Crystal  Symmetry  Case  Theory  κ_C/(κ_P + κ_C) at 300 K (phonon BTE, ML potential) [%]  4ph share of the total scattering rate of heat-carrying phonons at 300 K (phonon BTE with an ML potential) [%]  κ-weighted median phonon MFP (MLIP, BTE, 300 K) [nm]  Lattice thermal conductivity along the a axis at 300 K from the Boltzmann transport equation with a machine learning interatomic potential [W/(m·K)]  κ_ph,b (300 K, MLIP + BTE) [W/(m·K)]  c-axis κ_lat at 300 K from Boltzmann transport with a machine-learned force field [W/(m·K)]
Cu₁₂CdZn₅Ge₅PoSe₂₄  C2, monoclinic  temperature: 300  Boltzmann equation in PET-MAD, on a structure that the potential relaxed and DFT didn't  15.06  14.2  80.5  1.87  1.59  1.77